{"compound": "ZrNiZn₄", "space_group": "Pmma, #51", "method": "r2SCAN meta-GGA", "L* value": 77, "redness (a*)": 0.00, "b*": -2, "colour coordinate C* (CIELAB)": 2}
{"compound": "CaRh₆Sb₃As", "space_group": "P6̄m2, #187", "method": "r2SCAN meta-GGA", "L* value": 77, "redness (a*)": -3, "b*": 2, "colour coordinate C* (CIELAB)": 3}
{"compound": "Nb₇Fe₃B₈", "space_group": "P6/mmm, #191", "method": "r2SCAN meta-GGA", "L* value": 77, "redness (a*)": 0.00, "b*": 2, "colour coordinate C* (CIELAB)": 2}
{"compound": "IrCuGa", "space_group": "P6̄m2, #187", "method": "r2SCAN meta-GGA", "L* value": 77, "redness (a*)": 0.00, "b*": 7, "colour coordinate C* (CIELAB)": 7}